AlInP2 (space group P-4m2, no. 115) by HSE06 hybrid DFT (remark: doubtful: it includes the strain energy of another functional's geometry) => formation energy referenced to the F-43m phases of InP and AlP 14.86 meV per atom